Computed values

hexagonal lanthanum oxide in P-3m1, No. 164, (V_O + Ge_La) complex, in its lowest form at each charge | r2SCAN (remark: not checked against measurements) | relaxation volume (charge +3, Fermi level at the valence band top): 3.9 Å³ | relaxation volume (charge +3, Fermi level at the conduction band bottom): 4.8 Å³ | slope of the formation energy with tensile biaxial strain in the (001) plane (charge +3, Fermi level at the valence band top): 254 meV/% | slope of the formation energy with tensile strain under uniaxial stress along [100] (charge +3, Fermi level at the valence band top, minimum over orientations): -15 meV/% | slope of the formation energy with tensile strain under uniaxial stress along [100] (charge +3, Fermi level at the valence band top, maximum over orientations): 87 meV/%
gallium nitride (GaN), point defect Co_i, in the lowest form on its migration path | HSE06 (remark: not checked against measurements) | relaxation volume (charge +2, Fermi level at the valence band top): 11.4 Å³ | relaxation volume (charge +2, Fermi level at the conduction band bottom): 23.6 Å³
silicon (Si), point defect Y_i, in its lowest form at each charge | r2SCAN (remark: the spin is unsure) | relaxation volume (charge 0): 21.0 Å³ | slope of the formation energy with tensile biaxial strain in the (001) plane (charge 0): -161 meV/% | slope of the formation energy with tensile strain under uniaxial stress along [110] (charge 0): -75 meV/%
monoclinic gallium oxide, point defect S_i, in the lowest form on its migration path | PBEsol (remark: a rival form or path lies close; not checked against measurements) | relaxation volume (charge 0): 19.9 Å³
quartz (silica) in P3221, No. 154, point defect Si_i, in its lowest form at each charge | r2SCAN (remark: a doubtful state; depends on the cell's size; not checked against measurements) | relaxation volume (charge +4, Fermi level at the valence band top): 4.0 Å³ | relaxation volume (charge +4, Fermi level at the conduction band bottom): 63.7 Å³ | slope of the formation energy with tensile biaxial strain in the (001) plane (charge +4, Fermi level at the valence band top): -10 meV/% | slope of the formation energy with tensile strain under uniaxial stress along [100] (charge +4, Fermi level at the valence band top, minimum over orientations): -30 meV/% | slope of the formation energy with tensile strain under uniaxial stress along [100] (charge +4, Fermi level at the valence band top, maximum over orientations): 41 meV/%
3C-SiC in F-43m, O on C's site next to a vacancy of C, in its lowest form at each charge | r2SCAN (remark: not checked against measurements) | relaxation volume (charge 0): -1.3 Å³ | slope of the formation energy with tensile biaxial strain in the (001) plane (charge 0, minimum over orientations): -52 meV/% | slope of the formation energy with tensile biaxial strain in the (001) plane (charge 0, maximum over orientations): 64 meV/% | slope of the formation energy with tensile strain under uniaxial stress along [110] (charge 0, minimum over orientations): -106 meV/% | slope of the formation energy with tensile strain under uniaxial stress along [110] (charge 0, maximum over orientations): 173 meV/%
zinc-blende GaP in F-43m, Ge on Ga's site next to a vacancy of Ga, in the lowest form on its migration path | HSE06 (remark: not checked against measurements) | relaxation volume (charge -2, Fermi level at the valence band top): -13.5 Å³ | relaxation volume (charge -2, Fermi level at the conduction band bottom): -7.0 Å³
CaF2-type cobalt disilicide, (V_Co + Mo_Co) complex, in the lowest form on its migration path | PBEsol (remark: not checked against measurements) | relaxation volume: 5.1 Å³
aluminum (Al), vacancy neighboring a vanadium substitutional, in the lowest form on its migration path | r2SCAN (remark: the same calculation in PBEsol missed its lab check) | relaxation volume: -7.4 Å³
monoclinic HfO2 in P21/c, interstitial Mo, in its lowest form at each charge | DD-r2SCAN (remark: not checked against measurements) | relaxation volume (charge +1, Fermi level at the valence band top): 17.0 Å³ | relaxation volume (charge +1, Fermi level at the conduction band bottom): 18.2 Å³
IGZO (InGaZnO4) in P2/m, No. 10, point defect Pt_Ga, with its cations ordered, in its lowest form at each charge | r2SCAN (remark: not checked against measurements) | relaxation volume (charge +1, Fermi level at the valence band top): 7.4 Å³ | relaxation volume (charge +1, Fermi level at the conduction band bottom): 10.6 Å³ | slope of the formation energy with tensile biaxial strain in the (001) plane (charge +1, Fermi level at the valence band top): -26 meV/% | slope of the formation energy with tensile strain under uniaxial stress along [100] (charge +1, Fermi level at the valence band top): 53 meV/%
alpha-Al2O3 in R-3c, interstitial Na, in the lowest form on its migration path | HSE06 (remark: not checked against measurements) | relaxation volume (charge +1, Fermi level at the valence band top): 10.0 Å³ | relaxation volume (charge +1, Fermi level at the conduction band bottom): 18.2 Å³
Ni2Al3 in P-3m1, interstitial H | r2SCAN | relaxation volume (180-site supercell): 2.1 Å³ | distance from the defect atom to the nearest Ni atom: 1.50 Å | Bader charge of the H defect atom: -0.72 e
gallium arsenide (GaAs), (H_i + B_Ga) complex, in its lowest form at each charge | HSE06 | relaxation volume (charge -1, Fermi level at the valence band top): -13.1 Å³ | relaxation volume (charge -1, Fermi level at the conduction band bottom): -32.0 Å³ | slope of the formation energy with tensile biaxial strain in the (001) plane (charge -1, Fermi level at the valence band top): 68 meV/% | slope of the formation energy with tensile strain under uniaxial stress along [110] (charge -1, Fermi level at the valence band top, minimum over orientations): 0 meV/% | slope of the formation energy with tensile strain under uniaxial stress along [110] (charge -1, Fermi level at the valence band top, maximum over orientations): 66 meV/%
wurtzite AlN in P63mc, Ca on Al's site, in its lowest form at each charge | HSE06 (remark: not checked against measurements) | relaxation volume (charge 0): 12.2 Å³ | slope of the formation energy with tensile biaxial strain in the (001) plane (charge 0): -273 meV/% | slope of the formation energy with tensile strain under uniaxial stress along [100] (charge 0): -97 meV/%
nickel disilicide (NiSi2) in Fm-3m, No. 225, point defect O_i | r2SCAN (remark: the real crystal may never be dilute in its defects) | relaxation volume (192-site supercell): 13.3 Å³ | distance from the defect atom to the nearest Si atom: 1.67 Å | Bader charge of the O defect atom: -1.66 e